[PBEsol on rescaled r²SCAN geometries] titanium (space group P63/mmc, hexagonal), substrate-free layer, 5.1 nm thick, parallel to the (0001) plane, 22-layer slab (remark: functionals differ widely on its moments): highest atom-resolved magnetic moment = 0.11 μB, lowest site magnetic moment (largest moment taken as positive) = -0.11 μB, net magnetic moment per 22-atom cell (sum of atomic moments) = 0.00 μB
[PBEsol on rescaled r²SCAN geometries] AlMo3 (space group Pm-3n, cubic), freestanding [110]-oriented nanowire, 0.44 nm in diameter,, 7-atom Al2Mo5 repeat unit (remark: functionals differ widely on its moments): highest atom-resolved magnetic moment = 0.41 μB, lowest site magnetic moment (largest moment taken as positive) = -0.41 μB, net magnetic moment per 7-atom cell (sum of atomic moments) = 0.05 μB
[r²SCAN] AlOs (space group Pm-3m, cubic), substrate-free layer, 0.21 nm thick, parallel to the (110) plane, 1-atom-thick layer (remark: the relaxation wasn't fully converged; magnetic here, unlike the bulk, perhaps spuriously): highest atom-resolved magnetic moment = 1.59 μB, lowest site magnetic moment (largest moment taken as positive) = -0.04 μB, net magnetic moment per 2-atom cell (sum of atomic moments) = 1.55 μB
[r²SCAN] magnesium aluminum oxide (space group Fd-3m, cubic), brittle cleavage parallel to the (100) crystallographic plane, spinel, cleaved between planes separated by 0.90 Å, O-terminated on one side and Mg-terminated on the other (remark: may depend on the slab's thickness): maximum local magnetic moment at large rigid separation = 0.24 μB
[r²SCAN] ruthenium metal (space group P63/mmc, hexagonal), cleavage fracture on a (0001) plane decorated with Zn_Ru substitutional defects, 1 Zn per 4 primitive in-plane unit cells (planar density 3.95 × 10¹⁴ cm⁻²), electrically neutral cell, fracture plane between layers initially 2.13 Å apart (remark: r2SCAN probably overstates the clean faces' magnetism): maximum local magnetic moment at large rigid separation = 0.48 μB
[PBEsol on rescaled r²SCAN geometries] ditantalum silicide (space group I4/mcm, tetragonal), freestanding [110]-oriented nanowire, 0.48 nm in diameter,, 10-atom Ta6Si4 repeat unit: highest atom-resolved magnetic moment = 0.19 μB, lowest site magnetic moment (largest moment taken as positive) = -0.10 μB, net magnetic moment per 10-atom cell (sum of atomic moments) = 0.12 μB
[PBEsol on rescaled r²SCAN geometries] Os2Al3 (space group I4/mmm), free-standing 0.44 nm diameter [110] nanowire, 5 atoms per repeat, as Al3Os2 (remark: partly reconstructed from the ideal cut): highest atom-resolved magnetic moment = 0.14 μB, lowest site magnetic moment (largest moment taken as positive) = 0.03 μB, net magnetic moment per 5-atom cell (sum of atomic moments) = 0.31 μB
[RPBE on rescaled r²SCAN geometries] zirconium trialuminide (space group I4/mmm, tetragonal), freestanding [100]-oriented nanowire, 0.62 nm in diameter,, D0_23, 7-atom axial repeat (Al5Zr2): highest atom-resolved magnetic moment = 0.55 μB, lowest site magnetic moment (largest moment taken as positive) = -0.04 μB, net magnetic moment per 7-atom cell (sum of atomic moments) = 0.52 μB